Relaxed structures from a DFT study of the reaction O-H* + O-Ga(OH)2* → (O)2Ga(OH)* + H2O (condensation; following O-H* + GaMe3 → O-GaMe2* + CH4 and then O-GaMe2* + H2O → O-GaMe(OH)* + CH4 and then O-GaMe(OH)* + H2O → O-Ga(OH)2* + CH4; the grafted Ga is bonded to one O and one OH of the surface) on hydroxylated α-Al2O3(0001), with 15.3 bridging OH per nm²

They can include metastable forms, forms that only their symmetry keeps from distorting, and reference structures, such as a clean host or a free molecule. Many lattices were held, and may come from another functional. Learned potentials proposed many of the starting structures, and made any amorphous part.

A slab (49 Al, 1 Ga, 20 H and 85 O atoms), relaxed in r2SCAN+rVV10 with the first 35 atoms held:
155
Lattice="12.5758 0 0 -6.2879 10.891 0 0 0 22.5" pbc="T T F"
Al 0.001 0 6
Al 8.085 1.556 6
Al 3.594 3.112 6
Al -0.897 4.668 6
Al 7.187 6.224 6
Al 2.696 7.78 6
Al -1.796 9.335 6
O 11.002 0.59 6.137
O 1.299 1.069 6.137
O 3.871 1.453 6.137
O 6.511 2.146 6.137
O 9.383 2.625 6.137
O -0.621 3.009 6.137
O 2.019 3.702 6.137
O 4.892 4.181 6.137
O 7.464 4.565 6.137
O -2.472 5.258 6.137
O 0.401 5.737 6.137
O 2.972 6.121 6.137
O 5.612 6.814 6.137
O -4.091 7.293 6.137
O -1.519 7.677 6.137
O 1.121 8.369 6.137
O 3.994 8.848 6.137
O 6.565 9.233 6.137
O -3.37 9.925 6.137
O -0.498 10.404 6.137
O 2.074 10.788 6.137
Al 5.39 1.038 7.002
Al 0.899 2.594 7.002
Al 8.984 4.149 7.002
Al 4.492 5.705 7.002
Al 0.001 7.261 7.002
Al -4.49 8.817 7.002
Al 3.594 10.373 7.002
Al 2.696 0.52 7.28
Al 10.781 2.075 7.281
Al 6.289 3.631 7.278
Al 1.797 5.185 7.279
Al -2.694 6.742 7.279
Al 5.393 8.299 7.279
Al 0.896 9.855 7.277
O 4.274 0.067 8.276
O 6.789 0.557 8.277
O 9.598 0.93 8.282
O -0.216 1.624 8.281
O 2.295 2.118 8.277
O 5.106 2.489 8.276
O 7.871 3.176 8.279
O 10.382 3.668 8.278
O 0.614 4.046 8.279
O 3.378 4.735 8.278
O 5.89 5.226 8.274
O 8.7 5.597 8.276
O -1.112 6.289 8.278
O 1.397 6.782 8.275
O 4.209 7.156 8.278
O 6.971 7.846 8.278
O -3.094 8.337 8.275
O -0.283 8.711 8.278
O 2.483 9.404 8.275
O 4.992 9.895 8.28
O -4.773 10.267 8.277
Al 7.189 6.221 9.147
Al 2.693 7.781 9.129
Al 0.007 0.003 9.152
Al 8.084 1.554 9.152
Al 3.59 3.114 9.153
Al -0.896 4.668 9.151
Al -1.801 9.334 9.157
Al 5.381 1.046 9.602
Al 0.902 2.599 9.615
Al 8.981 4.143 9.606
Al 4.493 5.699 9.606
Al 0.002 7.264 9.606
Al -4.489 8.818 9.606
Al 3.598 10.372 9.61
O 1.324 8.276 10.45
O -0.7 10.299 10.444
O 8.365 0.107 10.472
O 11.188 0.474 10.472
O 1.112 0.961 10.462
O 3.865 1.681 10.455
O 6.702 2.031 10.456
O 9.201 2.511 10.469
O -0.619 3.233 10.471
O 2.196 3.6 10.474
O 4.708 4.073 10.457
O 7.463 4.782 10.46
O -2.291 5.137 10.46
O 0.211 5.64 10.474
O 2.965 6.332 10.454
O 5.805 6.698 10.457
O 8.297 7.183 10.457
O -1.521 7.891 10.458
O 3.817 8.739 10.468
O 6.569 9.458 10.46
O -3.182 9.803 10.466
Al 0.858 9.868 11.338
Al 2.701 0.51 11.383
Al 10.786 2.065 11.394
Al 6.288 3.62 11.384
Al 1.786 5.206 11.449
Al -2.707 6.737 11.372
Al 5.421 8.301 11.384
Al 12.558 0.02 11.726
Al 8.078 1.573 11.725
Al 3.563 3.136 11.715
Al -0.926 4.67 11.715
Al 7.164 6.232 11.715
Al 2.741 7.736 11.661
Al -1.794 9.344 11.748
H -0.593 6.809 12.427
O 6.934 0.442 12.544
O 4.268 7.31 12.526
H 4.811 0.611 12.632
O 9.609 1.08 12.581
O -0.417 1.541 12.629
O 2.436 1.997 12.594
O 5.107 2.655 12.563
O 7.663 3.09 12.627
O -2.043 3.544 12.616
O 0.609 4.259 12.607
O 3.166 4.647 12.617
O 6.048 5.101 12.611
O 8.708 5.761 12.562
O -1.33 6.208 12.605
O 6.786 7.763 12.618
O -2.934 8.213 12.608
H 7.55 8.367 12.641
O -0.255 8.944 12.593
O 5.145 9.772 12.614
O -4.766 10.429 12.563
O -2.226 10.881 12.609
H 0.347 2.145 12.662
H 8.413 3.711 12.654
H 3.899 5.281 12.673
O 1.599 6.73 12.658
O 2.271 9.241 12.681
H 2.995 9.879 12.85
H 2.814 1.728 13.435
H -1.623 3.264 13.434
H 6.462 4.808 13.429
H -2.547 7.948 13.448
H 5.556 9.471 13.431
H 7.015 0.212 13.469
H 9.755 1.385 13.478
H 5.25 2.948 13.465
H 0.785 4.644 13.47
H 8.864 6.044 13.464
H 4.433 7.435 13.459
H -4.584 10.676 13.47
Ga 0.915 8.088 13.657
O 0.812 8.211 15.433
H 1.297 7.511 15.879

A slab (49 Al, 1 Ga, 20 H and 85 O atoms), relaxed in r2SCAN+rVV10 with the first 35 atoms held:
155
Lattice="12.5758 0 0 -6.2879 10.891 0 0 0 22.5" pbc="T T F"
Al 0.001 0 6
Al 8.085 1.556 6
Al 3.594 3.112 6
Al -0.897 4.668 6
Al 7.187 6.224 6
Al 2.696 7.78 6
Al -1.796 9.335 6
O 11.002 0.59 6.137
O 1.299 1.069 6.137
O 3.871 1.453 6.137
O 6.511 2.146 6.137
O 9.383 2.625 6.137
O -0.621 3.009 6.137
O 2.019 3.702 6.137
O 4.892 4.181 6.137
O 7.464 4.565 6.137
O -2.472 5.258 6.137
O 0.401 5.737 6.137
O 2.972 6.121 6.137
O 5.612 6.814 6.137
O -4.091 7.293 6.137
O -1.519 7.677 6.137
O 1.121 8.369 6.137
O 3.994 8.848 6.137
O 6.565 9.233 6.137
O -3.37 9.925 6.137
O -0.498 10.404 6.137
O 2.074 10.788 6.137
Al 5.39 1.038 7.002
Al 0.899 2.594 7.002
Al 8.984 4.149 7.002
Al 4.492 5.705 7.002
Al 0.001 7.261 7.002
Al -4.49 8.817 7.002
Al 3.594 10.373 7.002
Al 2.694 0.517 7.28
Al 10.778 2.072 7.28
Al 6.29 3.629 7.278
Al 1.797 5.189 7.275
Al -2.693 6.744 7.279
Al 5.39 8.298 7.278
Al 0.899 9.856 7.279
O 4.271 0.072 8.284
O 6.784 0.562 8.278
O 9.598 0.933 8.279
O -0.219 1.621 8.286
O 2.292 2.112 8.281
O 5.104 2.488 8.281
O 7.871 3.177 8.281
O 10.386 3.665 8.284
O 0.61 4.039 8.28
O 3.377 4.728 8.273
O 5.894 5.223 8.274
O 8.707 5.595 8.277
O -1.113 6.291 8.281
O 1.397 6.784 8.277
O 4.216 7.158 8.265
O 6.976 7.843 8.277
O -3.092 8.341 8.274
O -0.285 8.715 8.275
O 2.478 9.407 8.275
O 4.989 9.894 8.275
O -4.777 10.267 8.28
Al 3.593 3.109 9.148
Al 7.198 6.22 9.148
Al 8.084 1.553 9.154
Al -0.901 4.668 9.151
Al 2.705 7.793 9.156
Al -1.797 9.337 9.151
Al 6.282 10.88 9.156
Al 5.381 1.045 9.615
Al 0.884 2.576 9.598
Al 8.984 4.144 9.614
Al 4.516 5.709 9.587
Al -0.001 7.275 9.603
Al -4.497 8.813 9.608
Al 3.584 10.37 9.614
O 2.994 6.361 10.395
O 8.352 0.128 10.459
O 11.18 0.47 10.472
O 1.095 0.957 10.473
O 3.85 1.693 10.477
O 6.685 2.043 10.471
O 9.199 2.518 10.472
O -0.6 3.219 10.507
O 2.179 3.596 10.454
O 4.692 4.081 10.461
O 7.467 4.787 10.46
O -2.273 5.134 10.468
O 0.212 5.61 10.45
O 5.812 6.694 10.452
O 8.318 7.182 10.454
O -1.516 7.906 10.458
O 1.306 8.259 10.457
O 3.795 8.743 10.461
O 6.551 9.441 10.457
O -3.189 9.814 10.462
O -0.693 10.307 10.466
Al 1.848 5.255 11.217
Al 2.676 0.518 11.37
Al 10.778 2.056 11.407
Al 6.28 3.641 11.398
Al -2.67 6.741 11.383
Al 5.368 8.26 11.404
Al 0.903 9.852 11.385
Al 8.053 1.583 11.724
Al 3.567 3.178 11.729
Al -0.908 4.671 11.735
Al 7.197 6.246 11.708
Al -1.822 9.374 11.723
Al 6.231 10.838 11.728
Al 2.666 7.782 11.769
O -4.771 10.438 12.544
O 4.034 0.018 12.619
O 6.927 0.449 12.603
O 9.591 1.102 12.57
O 2.355 2.052 12.607
O 5.084 2.675 12.585
O 7.644 3.105 12.627
O -2.022 3.538 12.62
O 3.114 4.665 12.588
O 6.037 5.142 12.58
O 8.734 5.763 12.559
O -1.283 6.209 12.607
H 4.41 6.383 12.642
O 1.522 6.634 12.552
H -0.514 6.811 12.608
O 4.218 7.335 12.587
O 6.788 7.759 12.603
O -2.926 8.222 12.611
H 7.534 8.381 12.611
O -0.284 8.897 12.562
O 2.258 9.32 12.626
O 5.096 9.725 12.588
H 4.789 0.634 12.651
O -0.464 1.445 12.675
H 1.04 3.392 12.709
H 8.39 3.729 12.657
H 3.03 9.912 12.657
H 0.395 1.873 12.767
O 0.595 4.256 12.794
H 7.318 0.165 13.434
H -2.511 7.931 13.429
H 5.343 9.361 13.442
H 9.761 1.337 13.482
H 2.718 1.759 13.451
H 5.247 2.963 13.485
H -1.644 3.293 13.469
H 6.344 4.912 13.46
H 8.881 6.033 13.467
H -0.091 9.13 13.47
H -4.563 10.523 13.473
Ga 1.929 5.368 13.787
O 1.947 5.221 15.558
H 1.868 6.077 15.989
